First-principles data

With r2SCAN meta-GGA, we obtain for ordered Sn0.4Si0.6 (space group Imm2) (pressure: 3 GPa) a calculated band gap of 0.00 eV. With r²SCAN+D3(BJ)-ATM, we obtain for ordered MoS0.5SeTe0.5 (space group R3m) ((0001) biaxial strain, ε_∥ = +2.4%, ε_⊥ = 0) (remark: doubtful: the gap is so narrow that the bands may be crossed or inverted) a calculated band gap of 0.14 eV. With rMS-RPBEl, we obtain for CGaNbTi (space group P-6m2) a calculated band gap of 0.00 eV. Calculations on CaOSeZn (space group P6_3mc) with PBEsol+D3 yield a calculated band gap of 2.24 eV. Calculations on NaLiCdO2 (space group C2/m) (+2.25% biaxial strain in the (001) plane) with DFT-LDA yield a calculated band gap of 1.01 eV. With optB86b-vdW, we obtain for TiPS (space group P4/nmm) a calculated band gap of 0.00 eV. Calculations on GePb5Sn2 (space group Pm) with HSE06 hybrid DFT yield a calculated band gap of 0.00 eV. Calculations on Nb3NiPd2Ti6 (space group Cmmm) with HSEsol yield a calculated band gap of 0.00 eV. With HSE06 hybrid DFT, we obtain for In2K (space group Imma) a calculated band gap of 0.00 eV. Calculations on Cd4Se5Sn (space group I-4) (+2% isotropic strain within the (001) plane) with HSE06 hybrid DFT yield a calculated band gap of 1.91 eV. With HSEsol, we obtain for CsH2NaPd (space group R3m) a calculated band gap of 2.32 eV. Calculations on Bi3Ga4In2P3 (space group P3m1) with r2SCAN meta-GGA yield a calculated band gap of 0.00 eV. Calculations on Al4SiSr2Zn3 (space group P-4m2) with r2SCAN meta-GGA yield a calculated band gap of 0.00 eV. With DFT-LDA, we obtain for HfScRh2Cu2Si4 (space group C222) a calculated band gap of 0.00 eV. With evGW@r²SCAN, we obtain for Ga4Se5S (space group Cm) a calculated band gap of 2.40 eV. With GW (G0W0@r²SCAN), we obtain for cristobalite-type BAsO4 (space group I-4) (-1.2% biaxial strain in the (110) plane) a calculated band gap of 8.00 eV. With HSEsol, we obtain for Al4CuInO8 (space group R3m) (keeping the CuAl4GaO8 lattice) a calculated band gap of 2.47 eV. With r2SCAN meta-GGA, we obtain for MgZrCd (space group P4/nmm) a calculated band gap of 0.00 eV. With WC, we obtain for PbSn3 (space group Pm-3m) a calculated band gap of 0.00 eV. Calculations on BiCa2Sn (space group P4/mmm) with DFT (PBEsol) yield a calculated band gap of 0.00 eV. Calculations on MgSc2Si2 (space group P4/mbm) (keeping the Sc2AlSi2 lattice) with DFT-LDA yield a calculated band gap of 0.00 eV. With HSE06+D3(BJ), we obtain for S5Sn3Te (space group Cm) (keeping the W3S5Te lattice) a calculated band gap of 0.00 eV. With HISS, we obtain for FrLuTe2 (space group P6_3/mmc) a calculated band gap of 2.32 eV. With r2SCAN meta-GGA, we obtain for Y2HfNbSi2 (space group P-4m2) (on the lattice of Y2TaNbSi2) a calculated band gap of 0.00 eV.